Crystal & Space group & Theory & Remark & Result \\
\hline
monoclinic Sr$_{4}$Pt$_{2}$Ga$_{3}$ & C2/m, #12 & r2SCAN meta-GGA & metallic, and in good metals electrons carry most of the heat & B/G 2.06; longitudinal sound velocity v$_{L}$ 3.25 km/s; transverse acoustic velocity 1.77 km/s; Debye velocity 1.97 km/s; T$_{D}$ 195 K; κ$_{L}$,min 0.42 W/m·K \\
Cu2Au6Al & C2/m & r2SCAN meta-GGA & - & CIELAB lightness L* 84; color coordinate a* 7; CIE b* 10; C*$_{ab}$ 12 \\
B20-type MnGe & - & r2SCAN meta-GGA & - & minimum manganese–germanium bond distance d$_{min}$ 2.47 Å \\
cubic NbCoRhZn & F-43m, #216 & r2SCAN meta-GGA & - & reflectivity at 450 nm 57 %; reflectivity at 550 nm 54 %; reflectivity at 633 nm 53 %; reflectivity at 650 nm 53 % \\
Ti2MoNi & P4/mmm & r2SCAN meta-GGA & - & abs. cross section per particle volume (small sphere in water, 400–700 nm) 11 μm²/μm³; abs. cross section per particle volume (small sphere in water, 700–1350 nm) 4.1 μm²/μm³ \\
monoclinic CoFe(PO$_{4}$)$_{2}$ & P2$_{1}$/m, #11 & r2SCAN+U & - & energy above the convex hull 31 meV per atom; crystal density 3.72 g/cm³ \\
tetragonal CaY$_{5}$Ru$_{4}$ & P4/mmm, #123 & r2SCAN meta-GGA & - & spectral width of the hyperbolic regime 0.00 eV; mean interband ε″ (800–2500 nm) 27 \\
tetragonal Ta$_{2}$Mo & P4/mmm, #123 & r2SCAN meta-GGA & - & reflectivity at 450 nm 50 %; reflectivity at 550 nm 50 %; reflectivity at 633 nm 56 %; reflectivity at 650 nm 56 % \\